COOH adsorbed on the (131) surface of C54-phase TiSi<sub>2</sub> with mixed Si/Ti termination (lattice parameters a < b < c) was studied in RPBE//rev-vdW-DF2 (remark: the same calculation in rev-vdW-DF2 missed its lab check), where its formation energy referenced to gas-phase H<sub>2</sub>O, CH<sub>4</sub> and H<sub>2</sub> equals 1.63 eV.
The band of the bend of OH bonded to two Hf (the highest in wavenumber of 6 such; one mode per cell) at the reacting site after the step O-H* + TaCl5 → O-TaCl4* + HCl on OH-covered monoclinic HfO<sub>2</sub>(-111) (2.3 terminal OH nm⁻², 2.3 bridging OH nm⁻²) (in-plane cell area of 1.3 nm²) was studied in rev-vdW-DF2 (remark: such values missed their lab check in r2SCAN+rVV10; the product may have lower forms), where its harmonic vibrational frequency equals 1079 cm⁻¹.
the gas-phase reaction between HfI<sub>4</sub> and SiF<sub>2</sub> yielding the insertion product Hf(SiF<sub>2</sub>I)I<sub>3</sub> was studied in ωB97X-D3(BJ) (remark: the bond is only partly broken in the product), where its product Hf-I distance for the bond that was broken equals 2.83 Å, its Mayer's bond order for the ruptured hafnium-iodine bond in the reaction product equals 0.72, its Hf–Si internuclear separation for the product's new bond equals 2.68 Å, its Mayer bond order between the newly bonded Hf and Si atoms in the product equals 0.75, its Si–I internuclear separation for the product's new bond equals 2.66 Å and its Mayer bond order between the newly bonded Si and I atoms in the product equals 0.67.
Within harmonic transition-state theory on optB88-vdW//rev-vdW-DF2, the reaction MoO2Br2* → MoO2Br* + Br* on Mo(110) precovered with 14.3 Al per nm² (1.12 nm² cell) (remark: the same calculation in rev-vdW-DF2 missed its lab check on clean surfaces' barriers; may be too fast, as any rise to the separated fragments isn't counted) is found to have a log10 of the reactive sticking coefficient at 300 °C of 0.0.
Within LC-ωPBE-D3(BJ)/SMD//B3LYP-D4, Hf–O bond cleavage in Hf(OH)<sub>3</sub>-OHf(OH)<sub>3</sub> (a cluster model of HfO<sub>2</sub>) by H<sub>2</sub>O<sub>2</sub> in aqueous solution with the reagent's O–O bond left intact (3 additional explicit water molecules, 1 M etchant, pathway in which the metal first binds the incoming group) (remark: this method missed its lab check; includes the metal's uptake of water; the metal may hold too few waters; forms with a further bridge, which can be much lower, were left out) is found to have a G<sub>rel</sub> of the reactant complex (RC) at 25 °C, with the infinitely separated reactants set to zero of -84.3 kJ/mol, a G<sub>rel</sub> of the 1st TS (forming Hf–O bond, 25 °C, zero at separated reactants) of -71.1 kJ/mol, a Gibbs free energy of the first intermediate (bond intact, new non-water ligand on the metal) relative to the separated reactants at 25 °C of -98.1 kJ/mol, a relative free energy of the bond-intact second intermediate bearing a new non-aqua ligand on the metal (25 °C, sum of isolated reactants set to zero) of -114.4 kJ/mol, a G(INT3) − G(separated reactants) at 25 °C with the bond intact and a new non-water group bound to the metal of -112.4 kJ/mol and a TS4 Gibbs energy ΔG referenced to the separate reactants at 25 °C (Hf–O bond rupture) of -57.0 kJ/mol.
Within PBEsol ΔSCF on r2SCAN+rVV10 geometries, a C atom (bonded to 2 H, C and Al; C-C 1.54 Å, C-Al 1.97 Å; one of 2 alike) of intact adsorbed AlEt3 on (0001) face of beta-Si<sub>3</sub>N<sub>4</sub> bearing 6.0 OH and 6.0 NH species per square nanometre (adsorbed at a surface density of 0.67 × 10¹⁴ per cm²) (remark: its lab check passed, but had no case like this; the surface is metastable, as it has a lower form) is found to have an E<sub>B</sub>(C 1s) (adsorbate-free surface E<sub>vac</sub> = 0, calibrated to one experimental line) of 288.28 eV.
A surface O atom (bonded to 2 Ti, and to Ti of the adsorbate; 1.0 Å below the adsorbate-free surface's top heavy atom) beside the adsorbed product of the step O-Ti(OMe)3* + H2O → O-Ti(OH)(OMe)2* + MeOH (earlier: Ti(OMe)4 monomer binds at O-H and loses OMe as MeOH) on (001)-oriented anatase TiO<sub>2</sub> after surface hydroxylation (4.7 × 10¹⁴ terminal OH groups/cm²) (adsorbed at a surface density of 0.78 × 10¹⁴ per cm²) was studied in r2SCAN on r2SCAN+rVV10 geometries (remark: the real surface's full reconstruction is left out; the product may have lower forms), where its Bader charge on O in the ground state equals -1.18 e and its Bader charge of O with the core hole (hole charge included) equals -0.76 e.
the gas-phase dissociative ionization e⁻ + PMe2(SMe) → PMe2 + SMe⁺ (rearranged) + 2 e⁻ was studied in r2SCAN-D4//ωB97X-D3(BJ) (remark: not checked against measurements), where its E<sub>th</sub> (thermochemical, 0 K) equals 10.69 eV.
Within ωB97X-D3(BJ), the post-reaction complex of the gas-phase protolysis Sb(N(CH<sub>3</sub>)<sub>2</sub>)3 + N<sub>2</sub>H<sub>4</sub> → Sb(N(CH<sub>3</sub>)<sub>2</sub>)2(NH<sub>2</sub>NH) + HN(CH<sub>3</sub>)<sub>2</sub> (calculated as a singlet) is found to have a r_H–N (bond formed during the reaction) of 1.01 Å and a Mayer bond index of the H-N bond that the reaction creates of 0.96.
The reaction SiH3CH3(g) → SiH3* + CH3* (dissociative adsorption) at the two atoms of the upper terrace's last dimer (bare Si and bare Si) on otherwise H-terminated Si(001)-(2×1) with rebonded SB steps (A = 4.73 nm² per surface cell) was studied in r2SCAN+rVV10 (remark: not checked against measurements; a bare dimer is flat rather than buckled in some state), where its precursor-state adsorption energy before reaction (negative = bound) equals -0.33 eV and its reaction energy from separated reactants to product equals -2.28 eV.
Mn on Al's site in wurtzite AlN (space group P63mc) (charge +2, spin 1, about C3v symmetry, nucleus: Al with 4 N at 1.86 to 1.98 Å, 3.15 Å from the atom with the most spin, mean of 6 alike) was studied in PBEsol on HSE06 geometries, where its aluminum-27 nuclear quadrupole coupling eQV_zz/h equals 8.28 MHz and its net unpaired spin inside the atomic Voronoi polyhedron equals 0.008 electrons.
Within rev-vdW-DF2//r2SCAN+rVV10, the reaction H2(g) + Cl* → H* + HCl(g) (exchange with a surface group; the molecule's H atom bonds to the surface group's Cl atom, and the rest of the molecule stays on the surface) at a surface Ga atom on otherwise clean GaN(10-10) (a neighbouring N bears H, 1.32 nm² cell) (remark: not checked against measurements) is found to have a precursor-state adsorption energy before reaction (negative = bound) of -0.13 eV and a ΔE<sub>rxn</sub> from the separated reactants to the separated products of 1.14 eV.
Within HSE06+D3(BJ), an O vacancy near the interface of an amorphous Al<sub>2</sub>O<sub>3</sub> layer on a MoS<sub>2</sub> monolayer (depth 3.7 Å in a-Al<sub>2</sub>O<sub>3</sub> from interface 1, 3-fold Al-coordinated site, E<sub>F</sub> = E<sub>V</sub>(1L-MoS<sub>2</sub>), O<sub>2</sub> molecule as reference) (remark: one site in one model; not converged with the cell's size; not checked against measurements) is found to have an E<sub>f</sub> (q = +1) of 4.36 eV.
An O atom (bonded to 3 In; 3.61 Å from the defect) at an O vacancy holding one H (charge -1; as H on metal; the missing O was bonded to 3 In and 1 Zn; nearest metals In at 2.0 Å, Zn at 2.2 Å, In at 2.3 Å, In at 2.3 Å and Ga at 3.0 Å) in amorphous In-Ga-Zn oxide (In:Ga:Zn = 3:1:1) was studied in DFT-r2SCAN (remark: not checked against measurements; a learned potential made the glass; it may ionize in a larger cell; metals trap two of the electrons, and in HSE06 such forms are almost never as stable as charge +1; includes a lasting rearrangement of the glass; without the cell's charged background, about 0.2 eV higher per unit of positive charge; with the core hole its sign may differ), where its initial-state chemical shift of the O 1s binding energy from its mean in the defect-free film equals -0.04 eV and its initial-state ΔBE(O 1s) vs. the same atom without the defect equals 0.18 eV.
The band of the bend of OH bonded to Si (mixed with the Si-O stretch of OH bonded to Si; motion of the slab's own bonds; one mode per cell) at the reacting site before the step O-H* + Ir(EtCp)(cod) → O-Ir(cod)* + EtCpH (cod = 1,5-cyclooctadiene) on (101) surface of α-cristobalite SiO<sub>2</sub> with 4.9 Q³ silanols/nm² (in-plane cell area of 1.6 nm²) was studied in rev-vdW-DF2 (remark: such values missed their lab check in r2SCAN+rVV10), where its harmonic vibrational frequency equals 976 cm⁻¹.
bulk BAs (F-43m) in which S substitutes for 6.25% of the As (N_S = 2.3×10²¹ cm⁻³) (periodically doped with neutral impurities, r2SCAN cell parameters from before doping, excluding SOC) was studied in DFT-r2SCAN (remark: the same calculation in HSE06 missed its lab check; the Fermi level is uncertain), where its Fermi level position above the VBM equals 1.783 eV.
Within TASK on r2SCAN geometries, InAs (space group F-43m) doped with 5.6×10²⁰ cm⁻³ Zr occupying 3.12% of the In sublattice (periodic array of neutral dopants, at the undoped r2SCAN+rVV10 lattice, site symmetry 222, no spin-orbit coupling) (remark: not checked against measurements; another form is close in energy, and other methods may prefer it; dopant states pin the Fermi level, so the carrier count is an estimate) is found to have a conduction-band unfolding weight at the nominal Fermi energy for one electron per impurity of 81 %, a proportion of conduction-band wavefunction weight on Zr sites at E<sub>F</sub> assuming one electron per dopant of 4.8 % and a site-projected conduction-band weight (replaced atom, before doping, at the level reached with one electron per dopant) of 1.8 %.
A Sn atom (in C4H13N2OSn; bonded to O and 2 N, and to 2 O of the surface) of the adsorbed product of the step O-Sn(NMe2)3* + H2O → O-Sn(NMe2)2(OH)* + HNMe2 (earlier: Sn(NMe2)4 binds at O-H and loses NMe2 as HNMe2) on hydroxylated cubic bixbyite In<sub>2</sub>O<sub>3</sub>(111) (3.4 bridging OH/nm²) (adsorbed at a surface density of 0.56 × 10¹⁴ per cm²) was studied in HSE06 ΔSCF on r2SCAN+rVV10 geometries (remark: not checked against measurements; the product may have lower forms), where its Sn 3d5/2 core-level shift vs. Sn bonded to 4 N in gas-phase tetrakis(dimethylamido)tin equals -1.11 eV.
Within r2SCAN on r2SCAN+rVV10 geometries, the adsorbed product of the step N2H4 → NHNH2* + H* (N2H4 dissociates at a bond to H) on uncovered (111) face of platinum (adsorbed at a surface density of 0.94 × 10¹⁴ per cm²) (remark: the program warned about the relaxation's electronic state; the product may have lower forms) is found to have an electron work function (EWF) with adsorbate of 4.53 eV.
Within harmonic transition-state theory on r2SCAN+rVV10//rev-vdW-DF2, the reaction BHF2* → BF2* + H* on Ir(100) (remark: the same calculation in rev-vdW-DF2 missed its lab check on barriers; no saddle, as the path falls straight to the products; a reactant or product has no intact minimum) is found to have a log10(k<sub>rev</sub>/s⁻¹) at 300 °C, per site at unit coverages of -2.6.
Within LC-ωPBE-D3(BJ)/SMD//B3LYP-D4, the breaking of the Si-Ge bond in a cluster model of SiGe, SiH<sub>2</sub>(GeH<sub>3</sub>)-GeH<sub>3</sub>, by HF with H<sub>3</sub>O⁺ participation in the aqueous phase (microsolvated by 3 additional H2O, c(preassociated etchant) = 1 mol/L, competing associative path, not the lowest path found) (remark: this method missed its lab check; rough, as a constrained structure stands in for a saddle; ωB97M-V's barriers for Ge and SiGe are far above those from measured etch rates) is found to have a largest free energy barrier at 25 °C measured from the reactants or any preceding minimum of 146.9 kJ/mol.
Within rev-vdW-DF2, the band of the Si-H stretch of SiH bonded to three Rh (one mode per cell) at the reacting site after the step SiH2Cl* → SiH2* + Cl* (earlier: SiH2Cl2 dissociates at its bond to Cl) on uncovered (111) face of rhodium (in-plane cell area of 1.0 nm²) (remark: the product may have lower forms) is found to have an average bond length for the stretching mode of 1.503 Å.
Within r2SCAN+rVV10//rev-vdW-DF2, the reaction between surface-bound SiH<sub>4</sub> and one bromine adatom that leaves SiH<sub>3</sub> and HBr adsorbed on the Si-terminated (10-11) face of hexagonal MoSi<sub>2</sub> (remark: not checked against measurements; the surface itself rearranges) is found to have a reaction energy for separately adsorbed reactants and products of 0.60 eV.
A Ga atom (with a share of the trapped electrons; neighbours O at 1.87, 1.93 and 1.97 Å; nearest metal Ga at 2.58 Å; 2.96 Å from the defect) at interstitial H (charge -1; as a hydroxyl; nearest metals Zn at 2.6 Å, Ga at 2.6 Å, Zn at 2.7 Å, Zn at 2.8 Å and Ga at 2.9 Å) in Ga-Zn-O in the amorphous phase (Ga:Zn at. ratio 1:1) was studied in DFT-r2SCAN (remark: such values missed their lab check; a learned potential made the glass; metals trap two of the electrons), where its gallium-71 quadrupolar coupling C_Q equals 32.4 MHz and its asymmetry η<sub>Q</sub> of the quadrupole coupling tensor equals 0.43.
Within r2SCAN+rVV10, HfO<sub>2</sub>:(Ba,Ta) in the polar Pca2₁ phase, on 6.25% and 12.5% of cation sites respectively (stress-free, Hf<sub>26</sub>Ta<sub>4</sub>Ba<sub>2</sub>O<sub>64</sub> SQS supercell, one configuration) (remark: not checked against measurements) is found to have a tr(ε<sub>∞</sub>)/3 of 4.86.
W at the Ga position in monoclinic InGaZnO<sub>4</sub> (indium gallium zinc oxide) (space group P2/m) (Ga and Zn ordered in rows, charge +2, spin 1/2, about Cs symmetry, nucleus: O with 1 W at 1.86 Å and 2 Zn at 2.06 Å, 1.86 Å from the atom with the most spin) was studied in r2SCAN on HSE06 geometries (remark: sensitive to the k-mesh), where its eQV_zz/h at the ¹⁷O nucleus equals 4.54 MHz and its net unpaired spin inside the atomic Voronoi polyhedron equals 0.072 electrons.
Within ωB97X-D3(BJ), the reactant complex of the gas-phase ligand exchange Co(Me-amd)2 + Zn(C2H5)2 → Co(Me-amd)(C2H5) + Zn(Me-amd)(C2H5) (quartet; Me-amd: N,N'-dimethylacetamidinate) is found to have a Co–N distance (bond broken in the reaction) of 2.02 Å, a MBO of the Co–N bond that breaks in the reaction of 0.98, a Zn–C distance (bond broken in the reaction) of 1.99 Å, a MBO of the Zn–C bond that breaks in the reaction of 0.96, a r_Co–C (bond formed during the reaction) of 3.56 Å and a Mayer bond index of the Co-C bond that the reaction creates of 0.00.
Within r2SCAN with a full core hole, an O atom (neighbours Zn at 1.86 Å (which has 4 O), In at 2.03 Å (5 O), In at 2.12 Å (5 O); 2.11 Å from the defect) at an O vacancy (charge +2; the missing O was bonded to 3 In; nearest metals In at 2.1 Å, In at 2.1 Å, In at 2.7 Å, Zn at 3.0 Å and In at 3.8 Å) in In-Zn-O in the amorphous phase (In:Zn at. ratio 5:1) (convolved with a 1 eV broadening function, energies calibrated on the observed peak of ZnO) (remark: not checked against measurements; a learned potential made the glass) is found to have a X-ray absorption cross-section σ at O K-edge peak 1 of 2 of 1.09 Mb and an O K-edge absorption cross section at the 2nd of 2 peaks of 0.72 Mb.
The reaction Si-C + H2S → Si-SH + H-C of one molecule with one Si-C bond in H-free a-SiO_xC_y with 9 at.% C (cell composition Si<sub>42</sub>C<sub>10</sub>O<sub>64</sub>) (at one 1.88 Å bond picked as typical, with the attacked Si bonded to 2 O and 2 C, and the leaving C to 4 Si at angles of 87°, 109° and 139° to the bond, before the molecule comes) was studied in r2SCAN+rVV10 (remark: the glass is a bond-switching model), where its partial charge of the attacked silicon from Bader analysis equals 3.02 e and its QTAIM charge of the leaving C atom equals -2.75 e.
An In atom (with a share of the trapped electrons; neighbours O at 2.14, 2.16, 2.27 and 2.35 Å; nearest metal Zn at 2.67 Å; 1.74 Å from the defect) at an O vacancy (charge 0; the missing O was bonded to 2 In and 1 Zn; nearest metals Zn at 1.6 Å, In at 1.7 Å, In at 1.8 Å, In at 3.3 Å and Zn at 3.6 Å) in In-Zn-O in the amorphous phase (In:Zn at. ratio 1:2) was studied in r2SCAN ΔSCF (remark: not checked against measurements; a learned potential made the glass), where its ΔE<sub>B</sub>(In 3d) with respect to the pristine-film In average equals 0.01 eV.
Within DFT-PBEsol, a single Zn atom adsorbed on monolayer hexagonal BN (no reaction with the surface) (remark: the same calculation in r2SCAN+rVV10 missed its lab check) is found to have an adatom adsorption energy vs. free atom, sign chosen so that positive means bound of 0.05 eV.
one scandium atom on an unsupported InSe monolayer with one selenium vacancy on the upper side was studied in RPBE on r2SCAN+rVV10 geometries (remark: not checked against measurements), where its energy barrier for penetration through the sheet from above, measured from the landing site equals 0.81 eV and its ΔE‡ for upward passage through the sheet, relative to the landing site on the lower face equals 0.85 eV.